Simulation summary

DFT (PBEsol) gives MoRhNi [P63/mmc] a ρ of 10.84 g cm⁻³, an average nearest-neighbour interatomic distance of 2.478 Å, a lattice parameter a of 4.176 Å, a c-axis lattice parameter of 5.224 Å and a mean Mo-site bond distance (CN = 11) of 2.628 Å.
HSE03 gives cooperite (platinous sulfide) a theoretical energy gap of 1.43 eV. Experiment gives PtS (P42/mmc) a band gap of 0.64 eV (thermal gap).